DFT results

Compound	Space group	Case	Functional	Remark	Result	experimental value
cadmium(II) sulfide (CdS)	P3_221	-	rev-vdW-DF2	-	ρ_calc 5.522 g/cc; average nearest-neighbor distance 2.531 Å; unit-cell edge length a 3.978 Å; c-axis lattice parameter 9.513 Å; ⟨d⟩ from the Cd site to its 2 NNs 2.531 Å	CdS (hexagonal, P63mc): density = 4.82 g/cm³ (298 K)
Sn4Ni	I4/mmm	+1.2% (001) biaxial strain	HSE06	-	density of electronic states g(E) within roughly 0.2 eV on either side of the Fermi level 0.419 states/eV per atom; strain energy 3.553 meV atom⁻¹; average in-plane stress (σxx + σyy)/2 (tensile > 0) 1.858 GPa	-
AlAu2Zn	P4/mmm	-	r2SCAN+SOC	-	calculated energy gap 0.00 eV	-
AgTi6Ge	P-6m2	-	MS1	doubtful: it includes the strain energy of another functional's geometry	formation energy per atom -0.22 eV/atom	-